DFT results

NbS3SeW [No. 156]
functional: GFN1-xTB (tight binding)
c33: 91.46 GPa
c44: 3.99 GPa